First-principles data

At the PBE level, HfTiN (Cmmm) shows a volume per atom of 13.9 Å^3/atom.

At the PBEsol level, MgZnSc4O8 (F-43m) shows a mass per unit volume of 3.981 g/cm3, an average nearest-neighbor distance ⟨dNN⟩ of 2.044 Å, a unit-cell parameter a of 8.721 Å and an average distance from Sc to its 6 nearest neighbors of 2.106 Å.

According to HSE06, a neutral aluminum monovacancy (next to 1 P and 3 Sb) in Al2PSb (R3m) (periodic cell with 28 atoms) has a maximum site-projected spin moment of 0.107 μB.

At the PBEsol+U level, Zn6MoWN8 (Pm) shows a CBM effective mass of 1.53 m_e.